{"formula": "a-InGaZnO (In:Ga:Zn = 2:1:2)", "case": "O atom (bonded to 1 In and 3 Zn; 3.97 Å from the defect) at interstitial H (charge -1; as H on metal; nearest metals Zn at 1.5 Å, Zn at 1.9 Å, Zn at 2.3 Å, In at 2.7 Å and Zn at 3.3 Å)", "xc": "LAK on r2SCAN geometries", "remark": "such values missed their lab check; a learned potential made the glass; usually not the lowest form at this charge; includes a lasting rearrangement of the glass", "C_Q (e²qQ/h) of ¹⁷O [MHz]": 2.20}
{"formula": "α-quartz silicon dioxide", "sg": "P3₂21", "case": "Cu dopant on a Si site, in its lowest form at each charge", "xc": "r2SCAN meta-GGA", "remark": "not checked against measurements", "ΔV_rel (q = -1, E_F = E_V) [Å^3]": 8.1, "V_rel (q = -1, E_F = CBM) [Å^3]": -6.8}
{"formula": "vacuum-separated ZrO₂ (011) slab containing 8 cation planes and constructed from the non-centrosymmetric orthorhombic structure (space group Pca2_1)", "case": "polar axis c, at +3% biaxial strain, with 1 × (OH⁻ added on the positive face and H⁺ added on the negative face) per 40 Å² cell", "xc": "LDA on r2SCAN+rVV10 geometries", "remark": "not checked against measurements", "energy of the corresponding bulk at the same strain with respect to unstrained monoclinic (P21/c) bulk [meV per cation]": 145.2}
{"formula": "a-InGaZnO₄ obtained at a quenching rate of 3 K ps⁻¹", "case": "In atom (bonded to 5 O at 2.04 to 2.27 Å), defect-free, quenched sample 1", "xc": "r2SCAN with semicore states", "remark": "such values missed their lab check, which had only other elements; a learned potential made the glass", "¹¹⁵In quadrupole coupling C_Q (eQV_zz/h) [MHz]": 209}
{"formula": "aqueous cleavage of the Si-O bond of Si(OSi(OH)3)F2-OSi(OH)3 (a cluster model of SiO2) by F⁻", "case": "3 further explicit waters, etchant at 1 mol/L, associative path", "xc": "ωB97M-V/SMD//B3LYP-D4", "remark": "this method missed its lab check", "Gibbs free energy of the third intermediate (adduct) relative to the separated reactants at 25 °C [kJ mol⁻¹]": 28.6, "G_rel of the 4th intermediate (adduct, 25 °C, separated reactants as reference) [kJ mol⁻¹]": 20.8, "relative Gibbs energy of intermediate 5 (adduct, 25 °C, separated reactants = 0) [kJ mol⁻¹]": 19.5, "ΔG of the product complex vs. separated reactants (25 °C) [kJ mol⁻¹]": -10.6}
{"formula": "P42/nmc-phase HfO₂ (tetragonal)", "case": "clamped to the polar phase's (011) plane at -1% biaxial strain, in its own lowest orientation", "xc": "DFT-LDA", "remark": "not checked against measurements; the tetragonal cell is distorted, and is tetragonal only on average", "shortest lattice parameter of the pseudocubic cell [Å]": 5.052, "intermediate edge length of the pseudocubic cell [Å]": 5.053, "long-axis lattice parameter of the pseudocubic cell [Å]": 5.131}
{"formula": "the aqueous reaction H2O2 + Si(OH)3(CH2SiH3) → H2O + Si(OH)3(OCH2SiH3)", "case": "undissociated molecules at 1 mol/L in pure water, no explicit solvent", "xc": "ωB97M-V/C-PCM//B3LYP-D4", "remark": "checked against only a few measurements", "ΔG_rxn at 25 °C [kJ mol⁻¹]": -308.7}
{"formula": "gallium dangling bond back-bonded to three nitrogen atoms near the interface of SiO₂ on polar GaN faces", "case": "0.7 Å into the GaN from interface 1, the Ga face, (0001), of GaN against SiO2, total charge 0, reaction: Ga• + H2 → Ga-H + H", "xc": "r2SCAN+rVV10", "remark": "one path at one site in one model; the released atom ends up bonded, not free; the reactants have a lower arrangement; not checked against measurements", "activation energy of the forward reaction [eV]": 0.67, "reaction energy, ΔE [eV]": 0.06}
{"formula": "the reaction NbBr5* + SiI3* → NbBr4* + SiBrI3* on Si-terminated NbSi2(10-12)", "xc": "optB88-vdW//rev-vdW-DF2", "remark": "this method puts whole depositions too far uphill", "reaction energy for separately adsorbed reactants and products [eV]": 0.54}
{"formula": "CH₂C(O)O adsorbate on Ru(101̄5)", "xc": "optB88-vdW//rev-vdW-DF2", "remark": "the same calculation in rev-vdW-DF2 missed its lab check", "E_f [CH₄(g)/H₂O(g)/H₂(g) reference] [eV]": 1.05}
{"formula": "Al", "sg": "Fm-3m", "case": "free-standing 0.55 nm diameter [100] nanowire, 6 atoms per repeat", "xc": "r2SCAN meta-GGA", "N_broken/N_bulk for bonds no longer than 3.38 Å in the ideal cut [%]": 50, "fraction of atoms with CN < CN_bulk in the ideal bulk-truncated structure [%]": 100}
{"formula": "bare W(110)", "case": "reaction HfCl4 → HfCl3* + Cl* at a full inhibitor layer of butyl(dimethylamino)dimethylsilane (bound by SiMe2(nBu)(NMe2) → SiC8H20N* + ½ H2; 2.0 per nm²), less one molecule per cell,, 1.48 nm² cell", "xc": "rev-vdW-DF2//r2SCAN+rVV10", "remark": "not checked against measurements; the top may be a constrained point on the way into the layer", "E_TS relative to the separated reactants [eV]": -0.38, "inhibitor-induced shift in transition-state energy (inhibited minus uninhibited surface, each at its best site) [eV]": 2.24}
{"formula": "rutile-type TiO₂ with 2 substitutional Ca on the Ti sublattice and 2 vacancies on the O sublattice per 8-formula-unit cell", "case": "lowest arrangement found, stress-free, space group Ima2", "xc": "r2SCAN+rVV10", "remark": "not checked against measurements; the rutile cell is probably only metastable; the rutile cell is partly reconstructed", "ECN of Ca": 6.1, "maximum displacement of calcium atoms from their ideal sites [Å]": 0.38, "maximum displacement of oxygen atoms from their ideal sites [Å]": 0.50}
{"formula": "loss of one H atom from adsorbed CH₂CCHCCH to the Al/Ir-terminated IrAl(110) surface, leaving CHCCHCCH* and H*", "xc": "rev-vdW-DF2", "remark": "not checked against measurements", "reaction energy for separately adsorbed reactants and products [eV]": -0.09}
{"formula": "hafnon (hafnium orthosilicate)", "case": "Si on the Hf site, charge -2, atom: Si with 4 O at 1.89 to 2.44 Å, part of the defect", "xc": "PBEsol ΔSCF on r2SCAN geometries", "remark": "such values missed their lab check; the frozen core may make Si's shifts 10 to 20% too large", "Si 2p BE shift vs. pristine crystal [eV]": -1.42}
{"formula": "tetragonal BTO", "case": "Mo dopant on a Ti site", "xc": "r2SCAN with HSE06 band edges + a polaron self-interaction correction", "remark": "the perfect host is probably unstable at 0 K; such peaks were too low in GaN", "luminescence band maximum for radiative capture of a hole by the defect with charge +1 [eV]": 1.59}